Calculated properties

Ge(110), with one H on each top Ge atom, etch step (*Ge)(*GeH)2GeH + N2O(g) → (*GeH)2GeH-O-*Ge + N2(g) (N2O inserting O into the Ge-Ge back bond), 1.36 nm² cell by r²SCAN+rVV10 => Ge-O distance at the TS (shorter of the two bonds formed) 2.05 Å, Ge···O distance in the TS, longer of the two bonds that form 2.72 Å, scissile Ge–Ge bond length in the transition-state geometry 2.72 Å, scissile O–N bond length in the transition structure 1.33 Å, lower bound on the imaginary frequency of the transition state 575 1/cm